{"formula": "BaSb₂O₆", "sg": "P-31m, no. 162", "xc": "PET-MAD, Reuss's bound at 300 K, on a structure that the potential relaxed and DFT didn't", "MLIP-predicted bulk modulus (Reuss average) at 300 K [GPa]": 83.9}
{"formula": "CaCo₂B₂", "sg": "I4/mmm, no. 139", "xc": "a learned potential, Reuss's bound at 300 K, on a structure that the potential relaxed and DFT didn't", "MLIP-predicted bulk modulus (Reuss average) at 300 K [GPa]": 97}